compound  system  functional  remark  shortest bond length Hf-O [Å]  longest bond length Hf-O [Å]  bond length Hf-H [Å]
hydroxylated m-HfO$_{2}$(001) at a bridging OH coverage of 7.6 nm⁻²  surface Hf atom (bonded to 6 O and H; 1.1 Å below the adsorbate-free surface's top heavy atom) beside reacted B2H6 (rearranged), areal coverage of 0.95 per square nanometer  r2SCAN+rVV10  other products may be lower  2.05  2.22  2.14